{"compound": "TiMoTe4", "space_group": "P-3m1, no. 164", "method": "DFT-LDA", "average DOS within approximately ±0.4 eV of the Fermi level [states/eV per atom]": 0.435}
{"compound": "SnIn2Te4", "space_group": "I-4m2, no. 119", "method": "LAK", "remark": "doubtful: it includes the strain energy of another functional's geometry", "enthalpy of formation [eV per atom]": -0.2}